Simulation summary

Compound	Symmetry	Case	Theory	Remark	Result
Zr2TiCu2In3	Amm2, no. 38	-	BLYP	-	total magnetic moment per atom 0.05 μ_B/atom
YRhTe	F-43m, no. 216	on the lattice of ScRhTe	vdW-DF3-opt1	-	calculated minimum direct band gap 1.034 eV
BiTeF	P63mc, no. 186	-2% biaxial strain in the (0001) plane	hybrid DFT (HSE06)	without LO-TO splitting	maximum zone-center phonon frequency (no LO-TO splitting) 230 1/cm
Sn7Si	R3m, no. 160	+0.75% biaxial strain in the (11-20) plane	DFT (r2SCAN)	without LO-TO splitting	maximum zone-center phonon frequency (no LO-TO splitting) 319 1/cm
Sc4GaAs5	Imm2, no. 44	-	PET-OMat-S (machine-learned potential)	-	bulk modulus K 55 GPa
SnInBiSe	P3m1	-	PET-OMAD-S+D3(BJ) (machine-learned potential)	-	lowest zone-center optical phonon frequency (negative if imaginary) 29.15 1/cm
BaSr2MgO	P4/mmm, no. 123	-	hybrid DFT (HSE06)	-	N(E) within ~0.2 eV of EF 0.499 states/eV per atom
TiMo3S4Te4	P3m1, no. 156	-	rVV10	-	N(E) within ~0.4 eV of EF 0.400 states/eV per atom; G_Hill 21.11 GPa; polycrystalline Young's modulus (Hill) 54.70 GPa; elastic stiffness coefficient c11 117.3 GPa; elastic stiffness coefficient c12 46.20 GPa; elastic stiffness coefficient c13 17.10 GPa